Calculated properties

r2SCAN predicts that Ti on Hf's site next to interstitial N in monoclinic HfO2 in P21/c (charge -1, on the O site with 3 Hf at 2.04 to 2.14 Å) (remark: such values missed their lab check) has a ΔEB(O 1s) w.r.t. perfect bulk (initial-state approx., 1 atom, 3.2 Å from defect center) of -0.54 eV, an O 1s binding energy shift from the defect-free crystal in the initial-state approximation, for one atom 3.4 Å from the defect centre (lower value of 2 site types at this distance) of -0.27 eV, an initial-state O 1s core-level binding energy shift relative to the pristine crystal, averaged over 2 atoms at 3.4 Å from the defect center (higher value of 2 inequivalent site types at that distance) of -0.18 eV and a ΔEB(O 1s) w.r.t. perfect bulk (initial-state approx., 1 atom, 3.7 Å from defect center) of -0.10 eV.
r2SCAN predicts that the fluorine-yttrium pair (F_O–Y_La) in hexagonal La2O3 in P-3m1 (charge state +1, at the O site with 6 La neighbors at 2.73 Å) (remark: such values missed their lab check) has an O 1s binding-energy shift from the defect-free crystal in the initial-state approximation (average of 2 atoms 2.2 Å from the defect center) of 0.08 eV, an O 1s binding-energy shift from the defect-free crystal in the initial-state approximation (average of 2 atoms 2.9 Å from the defect center) of 0.10 eV, a ΔEB(O 1s) w.r.t. perfect bulk (initial-state approx., 1 atom, 3.2 Å from defect center) of 0.08 eV, a ΔEB(O 1s) w.r.t. perfect bulk (initial-state approx., 1 atom, 3.3 Å from defect center) of 0.07 eV, a ΔEB(O 1s) w.r.t. perfect bulk (initial-state approx., 1 atom, 3.6 Å from defect center) of 0.11 eV and an O 1s binding-energy shift from the defect-free crystal in the initial-state approximation (average of 2 atoms 4.2 Å from the defect center) of 0.11 eV.